{"formula": "monoclinic HfO2", "sg": "P21/c", "case": "Sr on Hf's site next to Ta on Hf's site, charge 0, spin 1/2, about C1 symmetry, nucleus: O with 2 Hf at 2.03 to 2.09 Å, 1 O at 2.08 Å and 1 Sr at 2.37 Å, with the most spin", "xc": "PBEsol on HSE06 geometries", "isotropic hyperfine parameter a for ¹⁷O [MHz]": -36.4, "uniaxial hyperfine constant b of the oxygen-17 nucleus (A∥ = a + 2b) [MHz]": -75.1, "¹⁷O quadrupolar coupling constant CQ [MHz]": -7.05, "atomic spin population (Voronoi partitioning) [electrons]": 0.474}